Computed values

Calculations on the gas-phase reaction GeH3(SMe) → GeH2 + MeSH with transition-state theory on ωB97M-V//PBE0-D3(BJ) (remark: not checked against measurements) yield a log10 of the high-pressure rate constant in s⁻¹ (200 °C) of -9.1, a log10 of the high-pressure rate constant in s⁻¹ (300 °C) of -5.1 and a log10 of the high-pressure rate constant in s⁻¹ (400 °C) of -2.3.

With HSE06 ΔSCF on r²SCAN+rVV10 geometries, we obtain for an Al atom (in C2H6Al; bonded to 2 C, and to 2 O of the surface) of reacted AlMe3 (split into C2H6Al (on O) and CH3 (on Ga)) on amorphous InGaZnO4 surface at a coverage of 6.9 OH per nm² (surface concentration Γ = 0.86 nm⁻²) (remark: its lab check passed, but had no case like this; one small patch, and a learned potential made the glass; the surface is metastable, as it has a lower form; its calibration, in a metal, may not carry over; other products may be lower) a core-level Al 2p3/2 binding energy (from the vacuum level of the adsorbate-free surface, calibrated to one measured line) of 77.82 eV.

With r²SCAN+rVV10, we obtain for the reaction O-H* + HfCp(NMe2)3 → O-Hf(C5H5)(NMe2)2* + HNMe2 (HfCp(NMe2)3 = (cyclopentadienyl)tris(dimethylamido)hafnium) at a full inhibitor layer of iodoethane (bound by EtI → C2H5* + I*; 1.7 per nm²) on a-HfO2 with a surface OH coverage of 6.7 per nm² (surface cell area 1.19 nm²) (remark: not checked against measurements; from a constrained structure, not a true saddle; one patch of a glass that a learned potential made) a transition-state energy (relative to the separated reactants) of -0.27 eV, an activation barrier (from the adsorbed state) of 0.78 eV and a shift of the transition-state energy by the inhibitor (inhibited less uninhibited surface, each at its best site) of 1.46 eV.

Calculations on PH on CsCl-type RuSi(110) terminated by both Ru and Si with rev-vdW-DF2 yield a net Bader charge on the adsorbate of -0.54 e, a work function change on adsorption (one adsorbate per 0.97 nm²) of -0.05 eV and a highest harmonic wavenumber of the adsorbate of 1427 cm-1.